First-principles data

We ran DFT (LDA) on a substitutional Pb impurity at the In site (Pb_In) (next to 2 In and 8 Sb) in AsIn6Sb5 in P4mm, no. 99 (1 in every 12 substituted) and found that its density of states N(E) averaged over approximately EF ± 0.4 eV is 0.400 states/eV per atom. When a substitutional As impurity at the N site (As_N) (site 1 of 4) in ordered Sc0.125In0.875N in C2/m, no. 12 (1 in every 16 substituted) is calculated with DFT (r2SCAN), the substitution energy is 3.1 eV. When a film, in (101) orientation, of Ag2InSr2 (thickness: approx. 9 Å, indexing: ordered cell, substitution: Ca for outermost Sr) is calculated with rev-vdW-DF2, the calculated energy band gap is 0.0 eV. When a neutral Hf vacancy (3-fold site) in Hf4SiC2 in P21/m (28-atom cell, from the pure elements) is calculated with hybrid DFT (HSE06) (remark: doubtful: it includes the strain energy of another functional's geometry), the formation energy E_f is 5.1 eV. When Al2As4Ga3P in Cm, no. 8 is calculated with DFT (PBEsol), the longitudinal wave speed cL in a polycrystal is 5.429 km/s, the transverse wave speed cT in a polycrystalline solid is 3.119 km/s and the θD from elastic constants is 366.9 K. When AuIn3Rh2Y3 in P-62m, no. 189 is calculated with r²SCAN-L, the density of states N(E) averaged over approximately EF ± 0.4 eV is 0.625 states/eV per atom. We ran hybrid DFT (HSE06) on the (010) surface of LiC2HO2 in P-1 (9.4 Å film) and found that its surface energy σ is 0.3 J/m^2. We ran optB88-vdW on the (010) face of O4PtSn in Cmmm, no. 65 (d_slab = 6.6 Å) and found that its vacuum work function is 6.5 eV. When the (110) face of Ag3AlAu4 in P4/mmm, no. 123 (d_slab = 6.3 Å) is calculated with hybrid DFT (HSE06), the calculated energy band gap is 0.0 eV. We ran PET-OMat-S (machine-learned potential) on a substitutional Ge impurity at the As site (Ge_As) (site 1 of 2) in Al3As2P in P6_3mc, no. 186 (1 in every 16 substituted) and found that its substitution energy is 1.7 eV. We ran DFT (PBEsol) on the (100) surface of YRh2As2 in P4/nmm (8.3 Å film) and found that its vacuum work function is 4.2 eV. When Sn substituting for Bi in IrBiS in Pca21 (1 in 8) is calculated with DFT (r2SCAN), the substitution energy is 0.0 eV.